Simulation summary

When the reaction NH3* → NH2* + H* on Al/Co-terminated CoAl(110) precovered with 6.6 Al(CH3) per nm² (0.91 nm² cell) is calculated with r2SCAN+rVV10//rev-vdW-DF2 (remark: not checked against measurements; the layer rearranges into a higher form than its reference, and a lower one may exist; the slab's lower magnetic state isn't used), the Δ<sub>r</sub>E for separately adsorbed species is -0.30 eV.
When the etch step *ReF4 + *F → ReF5(g) (the Re is an adatom, and takes F from the terrace) on Re(0001) with its terrace covered by 3.8 F per nm² (cell area 1.05 nm²) is calculated with RPBE//r2SCAN+rVV10 (remark: not checked against measurements), the reaction energy to the adsorbed products, before desorption is 1.22 eV and the reaction energy to the most stable adsorbed product state found is 0.55 eV.